First-principles data

Crystal, System, Theory, Remark, Result
A-La2O3, "pair made of nitrogen replacing oxygen and aluminum replacing lanthanum (N_O–Al_La), charge -1, on the O site with 4 La at 2.37 to 2.45 Å, atom: Al with 3 O at 1.82 to 1.85 Å, 1 N at 1.86 Å and 1 La at 3.20 Å, part of the defect", r²SCAN ΔSCF, "such values missed their lab check, which had only other elements", "ΔEB(Al 2p) relative to Al_La (q = 0) -0.55 eV; Al 2p BE shift due to initial-state effects, relative to the Al-on-La defect at q = 0 -0.33 eV; final-state component of the Al 2p CLS (vs. Al_La with q = 0) -0.22 eV"
reaction of HCl with Al(OH)2(H2O)–SbH2 (model compound for AlSb) that cleaves the Al–Sb linkage in aqueous solution, "reactants plus 3 explicit H2O, preformed etchant complex conc. 1 M, incoming group attaches to the metal first", ωB97M-V/C-PCM//B3LYP-D4, "this method missed its lab check; the change with temperature is unreliable; the metal has fewer neighbors than in many solids, so may react far more easily than its film; the metal may hold too few waters; ωB97M-V's barriers on metals are below measured ones", log10(k_Eyring/s⁻¹) per bond at 80 °C with 1 mol/L pre-associated etchant 8.2
amorphous In-Ga-Zn oxide (In:Ga:Zn = 5:1:3), "Ga atom (bonded to 4 O at 1.81 to 1.85 Å), defect-free, quenched sample 5", HSE06 on r²SCAN geometries, such values missed their lab check; a learned potential made the glass, ⁷¹Ga QCC (C_Q) -10.3 MHz
single Br atom inserted into amorphous TaN, "in one cell, at the most stable site, with nearby atoms Ta 2.55, N 2.81, N 2.84, N 2.86, Ta 2.86, Ta 2.92, Ta 3.00, Ta 3.06, Ta 3.14 Å away", DFT (r2SCAN), a learned potential made the glass, ν_min of the three Br modes (host fixed) 121 cm^-1; median of the three bromine vibration frequencies in the frozen-host approximation 151 cm^-1; wavenumber of the highest of three localised bromine modes in a rigid host 221 cm^-1